Computed values

| compound | symmetry | system | functional | remark | result |
|---|---|---|---|---|---|
| post-perovskite MgGeO3 | Cmcm | As substituting for Ge, 1 in 6 | r²SCAN | - | lattice parameter a 2.835 angstrom; lattice parameter b 9.387 angstrom; unit-cell parameter c 6.976 angstrom; average of the 6 shortest interatomic distances from the doping site 1.982 angstrom; ΔV/V (per-atom volumes) 2.060 % |
| InGaSSe | P3m1 | free-standing 2D crystal, 1-layer slab | PET-OMAD-S+D3(BJ) (machine-learned potential) | - | cleaving energy 0.49 J m-2 |
| hafnium palladium telluride (HfPdTe4) | P-3m1 | I_{Te} defect (next to 3 Pd), on 1 of 16 sublattice sites | HSE | - | N(E) within ~0.4 eV of EF 0.335 states/eV per atom |
| Fe2Co3 intermetallic | R-3m | - | EAM (force field) | - | V/N 11.3 Å3/atom |
| TaIrRh intermetallic | P6_3/mmc | (10-10)-oriented surface, slab thickness = 3.8 Å | HSE | doubtful: it includes the strain energy of another functional's geometry | surface energy σ 2.43 J m-2 |
| wolframite-type ScTaO4 | P2/c | Mo substituting for Ta, 1 in 4 | PBEsol+DMFT | - | largest paramagnetic-state d-shell local moment at long times 0.873 μ_B; largest unscreened (instantaneous) d-shell local moment 1.625 μ_B |
| Mg4TiSiO8 | C2/m | neutral V_{Mg} defect (6-fold site), 28-atom supercell, elemental reference states | r2SCAN+D3(BJ)-ATM | - | defect formation enthalpy ΔHf 9.21 eV |
| CoNi2Cu intermetallic | R-3m | (11-20)-oriented surface, slab thickness = 6.2 Å | r²SCAN | - | N(E) within ~0.2 eV of EF 0.820 states/eV per atom; spin polarization near EF -66.98 %; maximum local spin moment 2.132 μ_B |
| CrMnPd6 | P4/mmm | Fe substituting for Mn, 1 in 4 | SevenNet-l3i5 (machine-learned potential) | - | substitution energy 1.21 eV |
| Ga6P3As2Sb | Pm | neutral Sb_{As} defect (site 1 of 2), 24-atom supercell, elemental reference states | HSE | doubtful: it includes the strain energy of another functional's geometry | defect formation enthalpy ΔHf 0.69 eV |
| PdGeS | Pca2_1 | Tl_{Ge} defect, on 1 of 8 sublattice sites | optB86b-vdW | doubtful: it includes the strain energy of another functional's geometry | substitution energy 1.49 eV |
| hafnium telluride (HfTe2) | P-3m1 | neutral V_{Te} defect, biaxially strained by -2.4% in the (0001) plane, cell of 27 atoms | optB88-vdW | doubtful | N(E) within ~0.4 eV of EF 0.432 states/eV per atom |
| tantalum nitride (Ta4N5) | I4/m | Ca_{Ta} defect, 6.25% Ca substitution | r²SCAN | - | N(E) within ~0.4 eV of EF 0.192 states/eV per atom |
| zirconium zinc nitride (Zr2ZnN) | R-3m | Ti_{Zr} defect, on 1 of 14 sublattice sites | GGA-PBEsol | - | substitution energy -0.09 eV |
| In3Ga3As5Sb | Pmm2 | P substituting for Sb, 1 in 4 | HSE | - | theoretical maximum bandgap in the neighbourhood of the Fermi energy 0.528 eV; theoretical energy of the lowest unoccupied state relative to the highest occupied state 0.528 eV |
| AlB3N2P2 | Cm | - | TASK | - | lowest photon energy hν with α ≥ 10 μm⁻¹ 3.005 eV; optical reflectivity at a wavelength of 589 nm 20.21 %; optical constant n at 589 nm 2.634; k (589 nm) 0.000; optical constant n at 193 nm 2.556; k (193 nm) 1.248 |
| NiCuAl2 | R3m | (11-20) surface, 4.1 Å film | r2SCAN+rVV10 | - | WF 4.37 eV |
| Ca3Y intermetallic | P4/nmm | neutral V_{Ca} defect (site 1 of 3), supercell of 32 atoms, under calcium-rich conditions | LDA | - | defect formation enthalpy ΔHf 1.23 eV |
| iron carbide (Fe2C) | - | (010) thin film, t ≈ 10 Å, outermost Fe atoms replaced with Cr | HSE | doubtful | WF 4.37 eV |
| HfSnS2Te2 | P2/m | - | rev-vdW-DF2 | - | N(E) within ~0.2 eV of EF 0.231 states/eV per atom |
| Ca2LaCu4Ga2 | C2/m | neutral Ga vacancy, 27-atom cell, from the pure elements | HSE | doubtful: it includes the strain energy of another functional's geometry | defect formation enthalpy ΔHf 2.10 eV |
| La4MnOS6 | P6_3mc | F_{O} defect, on 1 of 4 sublattice sites | HSE | not the ground state | theoretical maximum bandgap in the neighbourhood of the Fermi energy 2.474 eV; theoretical energy of the lowest unoccupied state relative to the highest occupied state 0.300 eV; net spin magnetic moment per cell 19 μ_B; maximum local spin moment 4.443 μ_B |
| lanthanum aluminum silicide (La2AlSi) | Amm2 | neutral V_{La} defect (next to 3 Al and 4 Si), 48-atom supercell, elemental reference states | HSE | doubtful: it includes the strain energy of another functional's geometry | defect formation enthalpy ΔHf 3.19 eV |
| MgZn4Se4Te(100) surface | Imm2 | slab thickness = 8.2 Å | LDA | - | theoretical band gap 1.78 eV |
| Sr5Bi3 | P63/mcm | Ge substituting for Bi, 1 in 12 | r²SCAN | - | N(E) within ~0.4 eV of EF 0.261 states/eV per atom |
| In4P2AsSb | P3m1 | Ge_{In} defect (next to 3 P and 1 Sb), on 1 of 16 sublattice sites | r²SCAN | - | lattice parameter a 4.316 angstrom; unit-cell parameter c 14.12 angstrom; average of the 4 shortest interatomic distances from the doping site 2.564 angstrom; ΔV/V (per-atom volumes) -0.719 % |
| Mg4Co intermetallic | C2/c | (001)-oriented surface, slab thickness = 3.9 Å | rMS-RPBEl | - | net magnetic moment μ 0.28 μB/atom |
| SrZnSbF | P4/nmm | neutral Zn_{i} defect, 32 atoms/cell | HSE12 | doubtful | net spin magnetic moment per cell 0.000 μ_B |
| sodium platinum sulfide (Na2PtS2) | Immm | (010)-oriented surface, slab thickness = 9.9 Å | r²SCAN | - | surface energy σ 0.57 J m-2 |
| indium gallium nitride (In4Ga3N7) | Cm | S_{N} defect (site 6 of 7), on 1 of 21 sublattice sites | r²SCAN | - | substitution energy 0.39 eV |
| ruthenium gallium germanide (Ru6GaGe) | P-6m2 | - | r²SCAN | - | E_form 0.10 eV atom⁻¹ |
| In3Ga3N5As | Cm | O_{N} defect (site 4 of 5), on 1 of 15 sublattice sites | r²SCAN | - | N(E) within ~0.4 eV of EF 0.050 states/eV per atom |